With r2SCAN+D3(BJ), we obtain for a neutral bismuth-on-selenium antisite (next to 6 Sb) in BiSb5Se3Te6 (space group P3m1) (45-atom simulation cell, with respect to the elemental phases) a formation energy of 1.7 eV.
Calculations on a neutral zinc-on-cadmium antisite in ordered Cd0.25Hg0.25Zn0.5S (space group Pm) (32-atom simulation cell, with respect to the elemental phases) with SevenNet-0 (machine-learned potential) yield a formation energy of -0.4 eV.